DFT results

r²SCAN gives a (1 0 0)-oriented TiMgN2 surface (I41/amd) (outermost layer TiMgN2, subsurface TiMgN2) a computed surface band gap of 0.12 eV.
r²SCAN+U gives a (1 1 0)-oriented TiMn2O4 surface (P4322) (outermost layer a half layer of Mn, subsurface O) a computed surface band gap of 1.78 eV.
r²SCAN gives the (110) surface of CuAl5S8 (F-43m) (ending in S (out of AlS2) over AlS (out of AlS2) and CuAl3S4) a computed surface band gap of 1.78 eV.
r²SCAN+rVV10 predicts that a (0 1 5)-oriented ZnCdSe2 surface (Pnma) (outermost layer CdSe, subsurface Se) has a computed surface band gap of 1.11 eV.
r²SCAN+rVV10 predicts that a (1 1 1)-oriented cubic BaCl2 surface (Fm-3m) (outermost layer Cl, subsurface Ba) has a computed surface band gap of 5.98 eV.
r²SCAN+rVV10 gives a (1 1 4)-oriented alpha-HgI2 surface (outermost layer a half layer of I, subsurface a half layer of Hg, a half layer of I and I) a computed surface band gap of 1.46 eV.
r²SCAN+U predicts that a (2 0 -1)-oriented Co3AsO8 surface (C2/m) (outermost layer a half layer of Co, subsurface 4 O) has a computed surface band gap of 0.56 eV.
r²SCAN gives a (0 1 2)-oriented TiSr2BaO5 surface (Immm) (outermost layer Sr, subsurface BaTiO5) a computed surface band gap of 2.62 eV.
r²SCAN+rVV10 gives a (11-20)-oriented InCdPSe surface (R3m) (outermost layer InCdPSe, subsurface InCdPSe) a computed surface band gap of 0.96 eV.
r²SCAN+rVV10 gives a (0 0 1)-oriented Ba2P7Cl surface (P21/m) (outermost layer P, subsurface P and Ba) a computed surface band gap of 1.60 eV.
r²SCAN predicts that a (0 0 1)-oriented CoSbS surface (Pbca) (outermost layer S, subsurface Co) has a computed surface band gap of 0.64 eV.
r²SCAN gives the (101) surface of SrGe2 (Pnma) (ending in SrGe2 over Ge) a computed surface band gap of 0.63 eV.
r²SCAN gives a (0 1 0)-oriented SrLiBS3 surface (Pnma) (outermost layer a half layer of Li, subsurface S) a computed surface band gap of 2.63 eV.
r²SCAN gives the (001) surface of Bi2CuO4 (P4/ncc) (ending in CuO4 over 4 Bi) a computed surface band gap of 0.93 eV.
r²SCAN gives the (31-2) surface of SrCa4O5 (C2/m) (ending in SrCa4O5 over SrCa4O5) a computed surface band gap of 3.35 eV.
r²SCAN predicts that a (11-20)-oriented InLaO3 surface (P63/mmc) (outermost layer InLaO3, subsurface InLaO3) has a computed surface band gap of 2.33 eV.